We ran r²SCAN on the (Ge_Zr + C_O) complex in monoclinic zirconium oxide (in its lowest form at each charge) (remark: not checked against measurements) and found that its relaxation volume (charge -2, Fermi level at the valence band top) is 9.6 Å³, its relaxation volume (charge -2, Fermi level at the conduction band bottom) is 9.4 Å³, its slope of the formation energy with tensile biaxial strain in the (001) plane (charge -2, Fermi level at the valence band top) is -93 meV/% and its slope of the formation energy with tensile strain under uniaxial stress along [100] (charge -2, Fermi level at the valence band top) is -168 meV/%.
When a C atom (bonded to 2 C and O) of intact adsorbed acetylacetone (enol) on clean, dimerized Si0.5Ge0.5(100) with p(2x2) dimer buckling (coverage 0.82 per nm²) is calculated with r²SCAN+rVV10 (remark: one random arrangement of the alloy), the shortest bond length C-C is 1.34 Å, the longest bond length C-C is 1.49 Å, the bond length C-O is 1.38 Å and the height above the adsorbate-free surface's top heavy atom is 2.0 Å.
We ran harmonic transition-state theory on rev-vdW-DF2 on the reaction Sc(MeCp)3* → Sc(MeCp)2* + (MeCp)* on Al/Sc-terminated Al3Sc(111) precovered with 15.3 Al per nm² (2.03 nm² cell) (remark: this method missed its lab check on clean surfaces' barriers; the surface itself rearranges; the barrier may be too high, as the path starts above the reactants' lowest state; only an estimate, as no saddle converged; may be too fast, as any rise to the separated fragments isn't counted) and found that its log10 of the forward rate constant in s⁻¹ (200 °C) is 1.0, its log10 of the forward rate constant in s⁻¹ (300 °C) is 3.1 and its log10 of the forward rate constant in s⁻¹ (400 °C) is 4.6.
When Al on La's site next to a vacancy of La in hexagonal La2O3 (space group P-3m1) (charge -3, C1 but nearly Cs symmetry, local vibrational mode: the 4th highest of 4, mainly a stretch of O-Al) is calculated with r²SCAN (remark: its lab check passed, but had no case like this), the harmonic wavenumber is 605 cm-1 and the harmonic wavenumber (¹⁸O in place of ¹⁶O at an O 1.82 Å from the defect's Al) is 589 cm-1.
When Ca_Al in platinum dialuminide (PtAl2) (space group Fm-3m) is calculated with PBEsol on r²SCAN geometries (remark: not checked against measurements), the solution energy (against bulk Ca and bulk Al) is 1.11 eV.
When the reaction O(surface) + Cl2(g) → 2 Cl(surface) + 1/2 O2(g) on initially clean (111) surface of Cu2O after 0.8 O per nm² have each been replaced by 2 Cl (1.24 nm² cell) is calculated with RPBE//r²SCAN+rVV10 (remark: not checked against measurements; a rebuilt layer, which a real surface needn't reach; its electronic state is in doubt), the mean reaction energy (from zero up to this coverage) is -2.33 eV.
When Cd_Zr in ordered Hf0.5Zr0.5O2 (space group P21) (an ordered alloy, with the pure elements as reservoirs) is calculated with HSE (remark: a hybrid suits this metal reservoir poorly; not checked against measurements), the formation energy with Fermi level in mid gap is 7.74 eV, the most stable charge with Fermi level in mid gap is -2 e, the formation energy with Fermi level at valence band top (charge 0) is 11.09 eV and the formation energy with Fermi level at valence band top (charge -2) is 13.48 eV.
We ran B2GP-PLYP-D3(BJ)//ωB97X-D3(BJ) on the gas-phase dissociative electron attachment e⁻ + MnCp(CO)(NH3) → MnCp(CO)⁻ + NH3 (remark: not checked against measurements; a ground state's spin is unsure; spin-contaminated) and found that its thermochemical threshold energy at 0 K is 0.00 eV.
We ran PBE0-D3(BJ)/SMD//B3LYP-D4 with no outer waters on the aqueous equilibrium [Pd(C3H4N2)(H2O)3]²⁺ + C3H4N2 ⇌ [Pd(C3H4N2)2(H2O)2]²⁺ + H2O (ligand, in any protonation state: imidazole) (remark: the same calculation in ωB97M-V/SMD missed its lab check; the method's mean absolute error on like measurements is 10.0 log units) and found that its log10 of the binding constant at 25 °C is 13.7.
When Ir_Ga in gallium(III) nitride (GaN) (charge +1, spin 1/2, about Cs symmetry, nucleus: Ga with 4 N at 1.94 to 1.99 Å, 3.25 Å from the atom with the most spin, mean of 2 alike) is calculated with DD-PBE0 on HSE06 geometries, the quadrupole coupling eQVzz/h of ⁶⁹Ga is 12.5 MHz and the net spin on the atom (in its Voronoi cell) is 0.009 electrons.
When Fe migration by the vacancy mechanism in Nb4N3 (space group I4/mmm) (on Nb's site, paired with a vacancy of Nb, rich limits set by the pure elements or spontaneous vacancies, ignoring other compounds) is calculated with optB86b-vdW on r²SCAN geometries (remark: the same calculation in r2SCAN missed its lab check; diffusion in real samples may be far faster), the activation energy of diffusion with equilibrium vacancies (Nb-rich) is 5.12 eV and the activation energy of diffusion with equilibrium vacancies (N-rich) is 3.11 eV.
We ran r²SCAN on interstitial O atom in the vicinity of the a-HfO2/a-In2O3 interface (5.0 Å into the amorphous In2O3 from interface 2, bonded to 2 In + 1 O at charge +2, bonded to 3 In at charge -2) (remark: one site in one model; the glass itself may hold the carrier; includes a wider rearrangement of the stack; the defect moves or rebonds away from this site; not converged with the cell's size; its depth differs with its charge; the same calculation in HSE06 missed its lab check) and found that its transition level above valence band of amorphous In2O3 (+2/0) is 0.74 eV.
When In diffusion in bulk Ru is calculated with GGA-PBEsol (remark: the same calculation in r2SCAN missed its lab check), the activation energy including any defect formation is 5.04 eV.
We ran rev-vdW-DF2 on an ordered monolayer of the thiol C4H10S (R-SH → RS* + ½ H2, R = butyl) on Pd(111) (clean surface) (4.36 molecules per nm², 2 per cell) (remark: this kind of calculation missed its lab check; r2SCAN+rVV10's magnetism here may be an artefact) and found that its monolayer thickness (from the uncoated surface's top atom to the molecules', not counting H) is 5.6 Å.
We ran optB86b-vdW on r²SCAN geometries on vacancy-mediated migration of Ca in rhodium aluminide (RhAl) (space group Pm-3m) (on Al's site, paired with a vacancy of Al) (remark: the same calculation in r2SCAN missed its lab check; an upper bound) and found that its activation energy of diffusion at a fixed vacancy concentration is 1.89 eV.
When bond cleavage in adsorbed CH3Cl yielding CH3* + Cl* on the Mo/Si termination of tetragonal MoSi2(110) is calculated with harmonic transition-state theory on rev-vdW-DF2 (remark: this method missed its lab check on barriers), the log10 of the forward rate constant in s⁻¹ (200 °C) is 6.7, the log10 of the forward rate constant in s⁻¹ (300 °C) is 8.0, the log10 of the forward rate constant in s⁻¹ (400 °C) is 8.9, the log10 of the backward rate constant in s⁻¹ (300 °C, per site at unit coverages) is -1.8 and the log10 of the reaction probability per collision from the gas (300 °C) is -1.2.
We ran HSE06-D3(BJ)//r²SCAN+rVV10 on the reaction I* + H* → HI(g) (recombinative desorption) at two bonded surface atoms (Ge-I and Ge-H) on Ge(110) with H termination away from the reaction site (1.36 nm² cell) (remark: r2SCAN+rVV10 missed its lab check on barriers) and found that its activation barrier is 2.02 eV, its reverse barrier (from the adsorbed products) is 0.02 eV and its overall barrier (largest rise from any state to a later one, desorption included) is 2.52 eV.
When Sr on Hf's site next to interstitial Cu in monoclinic HfO2 (space group P21/c) (charge +2, spin 1/2, about C1 symmetry, nucleus: Hf with 7 O at 2.02 to 2.29 Å, 3.93 Å from the atom with the most spin) is calculated with HSE (remark: the isotropic part lacks core polarization), the principal ¹⁷⁷Hf hyperfine value (smallest in size) is 3.71 MHz, the principal ¹⁷⁷Hf hyperfine value (middle in size) is 3.76 MHz and the principal ¹⁷⁷Hf hyperfine value (largest in size) is 12.9 MHz.
We ran r²SCAN+rVV10 on monoclinic (P21/c) Hf0.25Zr0.75O2 with Sr on 6.25% of the cation sites and compensating vacancies on 3.12% of the O sites (stress-free, one quasi-random Zr23Hf7Sr2O62 cell) and found that its density is 6.650 g/cm³ and its effective polar phonon frequency is 336 cm-1.
We ran r²SCAN molecular dynamics on a recoiling W atom in WS2 (2H polytype, bonded to 6 S, 150-atom cell at 0 K, at r2SCAN+rVV10's lattice, kicked along [-1 0.73 0.27 -0.02], 55° from pointing at a bonded neighbour, on a line that passes 0.8 Å from the W atom 3.1 Å ahead, one trajectory after a recoil of 51.4 eV) and found that its number of atoms left out of place (interstitial, shifted or on another element's site) is 3, its number of atoms that took a like atom's site is 0.00 and its final distance of the struck atom from its site is 1.9 Å.
When Si on In's site next to interstitial H in CuAu-I ordered InGaAs2 (space group P-4m2) (In and Ga in alternate (001) planes (the real alloy is mostly random), charge 0, Cs symmetry, local vibrational mode: the 4th highest of 5) is calculated with r²SCAN, the share of the mode's kinetic energy (on the defect's Si) is 0.81, the share of the mode's kinetic energy (on an As 2.40 Å from the defect's Si, the higher in share of 2 such) is 0.09, the share of the mode's kinetic energy (on an As 2.40 Å from the defect's Si, the lower in share of 2 such) is 0.08 and the angle of the motion from the c axis (for the defect's Si) is 89 degrees.
We ran r²SCAN on F_O in rhombohedral lanthanum aluminum oxide (space group R-3c) and found that its distance from the F atom to its nearest neighbour, Al (charge +1) is 2.01 Å and its displacement of the F atom from the lattice site (charge +1) is 0.01 Å.
When Hf on Al's site next to a vacancy of N in wurtzite AlN (space group P63mc) (charge 0, spin 1, about Cs symmetry, nucleus: Al with 3 N at 1.90 to 1.92 Å, 2.92 Å from the atom with the most spin, mean of 2 alike) is calculated with PBEsol on HSE06 geometries, the quadrupole coupling eQVzz/h of ²⁷Al is 3.94 MHz and the net spin on the atom (in its Voronoi cell) is 0.221 electrons.
We ran r²SCAN on Ga substituting for Si near the Si3N4/Al0.25Ga0.75N interfaces on both polar faces (5.0 Å into the amorphous Si3N4 from interface 2, the N face, (000-1), of Al0.25Ga0.75N against Si3N4, at a site bonded to 4 N) (remark: one site in one model; shallow levels aren't counted) and found that its stable charge with the Fermi level at the VBM of Al0.25Ga0.75N is 0.00 e and its stable charge with the Fermi level at the CBM of Al0.25Ga0.75N is -1 e.